r²SCAN gives V_O near the orthorhombic Hf0.5Zr0.5O2(100)/amorphous SiO2 interface (4.6 Å into the amorphous SiO2 from interface 2, at a site bonded to 2 Si, Fermi level at the VBM of orthorhombic Hf0.5Zr0.5O2, against O2 molecules) (remark: one site in one model; not checked against measurements) a formation energy (charge +1) of 5.41 eV and a formation energy (charge 0) of 5.42 eV.
r²SCAN gives SnO2 (P42/mnm) with Mo on 3.12% of the Sn sites (8.6×10²⁰ cm⁻³) (periodic array of neutral dopants, at the undoped r2SCAN lattice) (remark: not checked against measurements; dopant states pin the Fermi level, so the carrier count is an estimate) a change from spin-orbit coupling in the Fermi level's depth in the band (undoped host with as many electrons in rigid bands) of 0.000 eV.
r2SCAN-D4//ωB97X-D3(BJ) gives W(CO)4(PH3)(g) dissociating to W(CO)3(PH3)(g) and CO(g) (remark: not checked against measurements) a bond dissociation energy at 0 K of 2.14 eV.
ωB97M-V//ωB97X-D3(BJ) gives gaseous InH(OtBu) (name: (tert-butoxo)hydridoindium) a In 5p share of the orbital emptied by vertical ionization of 30 %, a In 5s share of the orbital emptied by vertical ionization of 30 %, a H 1s share of the orbital emptied by vertical ionization of 15 %, a O 2p share of the orbital emptied by vertical ionization of 14 %, a share of the orbital emptied by vertical ionization that lies outside the free atoms' occupied shells of 7 % and a root-mean-square radius of the orbital emptied by vertical ionization of 2.0 Å.
rev-vdW-DF2 gives the dissociation step *HCOOH → *HCO + *OH on F/Mo(110) with 10.7 F atoms per nm² already on the surface (1.12 nm² cell) (remark: this method missed its lab check on clean surfaces' barriers; the layer has a lower arrangement that the search missed; the barrier may be too high, as the path starts above the reactants' lowest state; the layer rearranges into a higher form than its reference, and a lower one may exist) an energy of the transition state less that on the clean surface, both relative to the gas of 0.55 eV.
rev-vdW-DF2 gives Ga_Se in free-standing monolayer 2H-WSe2 (remark: a lower bound, as the guest's own compounds aren't counted; not checked against measurements) a formation energy when neutral (W-rich, with Ga from solid Ga) of 2.71 eV and a formation energy when neutral (Se-rich, with Ga from solid Ga) of 3.46 eV.
B2GP-PLYP-D3(BJ)//ωB97X-D3(BJ) gives the gas-phase dissociative electron attachment e⁻ + GaMe(NMe3) → Ga(NMe3) + CH3⁻ (remark: not checked against measurements) a thermochemical threshold energy at 0 K of 2.63 eV.
ωB97M-V//ωB97X-D3(BJ) predicts that the gas-phase electron-impact dissociative ionization e + InCl2(AsH3) → InCl2⁺ + AsH3 + 2e (remark: not checked against measurements) has a thermochemical threshold energy at 0 K of 8.44 eV.
ωB97M-V/SMD//B3LYP-D4 with 12 explicit outer waters plus a DLPNO-CCSD(T) correction found without them gives the ionization of the monoanion [TaOF3(OH)(H2O)]⁻ to the dianion [TaOF3(OH)2]²⁻ and H⁺ in aqueous media (remark: the same calculation in ωB97M-V/SMD missed its lab check; the method's mean absolute error on like measurements is 1.9 log units) a pKa at 25 °C of 10.6.
HISS gives Cl on O's site in amorphous In-Ga-Zn oxide (In:Ga:Zn = 1:1:4) (at an O site originally bonded to Zn at 1.94 Å, Zn at 1.99 Å, Zn at 2.01 Å, Zn at 2.02 Å, Fermi level at the conduction band minimum, against ½Cl2 and ½O2) (remark: a learned potential made the glass; not checked against measurements; one site in one model; may include the glass's own relaxation) a formation energy (charge +1) of 1.14 eV and a formation energy (charge -1) of 2.49 eV.
HISS gives N_O in low-density a-InGaZnO4 (5.24 g/cm³) (at an O site originally bonded to Ga at 1.82 Å, Zn at 1.90 Å, In at 2.11 Å, Fermi level at the conduction band minimum, against ½N2 and ½O2) (remark: a learned potential made the glass; not checked against measurements, and a related check on crystals missed; a single hole may be bound too weakly; one site in one model) a formation energy (charge 0) of 4.73 eV.
LAK on r2SCAN geometries gives an O atom (bonded to 1 In, 1 Ga and 1 Zn; 3.33 Å from the defect) at interstitial H (charge +1; as a hydroxyl; nearest metals Ga at 2.4 Å, Zn at 2.6 Å, Zn at 2.7 Å, Zn at 2.8 Å and Ga at 3.2 Å) in a-In–Ga–Zn–O with cation ratio In:Ga:Zn = 1:3:6 (remark: such values missed their lab check; a learned potential made the glass) a quadrupole coupling C_Q of ¹⁷O of 3.22 MHz.